Simulation summary

crystal & case & theory & remark & quadrupole coupling C_Q of ¹⁷O [MHz] \\
\hline
underdense amorphous InGaZnO4 of density 5.24 g/cm³ & O atom (bonded to 2 In and 2 Zn; 3.19 Å from the defect) at an O vacancy (charge 0; the missing O was bonded to 2 In and 2 Zn; nearest metals In at 1.5 Å, Zn at 2.3 Å, In at 2.3 Å, Zn at 3.3 Å and Ga at 3.4 Å) & LAK on r2SCAN geometries & such values missed their lab check; a learned potential made the glass & -1.81 \\